Computed values

## O-deficient, Sr-doped monoclinic HfO$_2$ (P21/c), 3.12% of cation sites holding Sr and 1.56% of O sites empty for charge neutrality, clamped to the polar phase's (001) plane at -1% biaxial strain, in its own lowest orientation, one quasi-random Hf31SrO63 cell
r²SCAN+rVV10 results
effective coordination of Sr atoms: 5.6
mean bond distance of Sr to its bonded neighbours: 2.384 Å
effective coordination of Hf atoms: 6.6
mean bond distance of Hf to its bonded neighbours: 2.114 Å
effective coordination of O atoms: 3.4
mean bond distance of O to its bonded neighbours: 2.116 Å

## an O vacancy holding two H in amorphous InGaZnO4, mean over sites
DD-PBE0 + transition-state theory with r²SCAN prefactors results
remark: a learned potential made the glass; not checked against measurements; a larger cell would probably lower r2SCAN's barrier at some sites
common logarithm of the lowest-barrier rate per second for two H on metal sites combining into H$_2$, q = 0, 100 °C: -4.4
common logarithm of the lowest-barrier rate per second for two H on metal sites combining into H$_2$, q = 0, 250 °C: 0.7
common logarithm of the lowest-barrier rate per second for two H on metal sites combining into H$_2$, q = 0, 400 °C: 3.5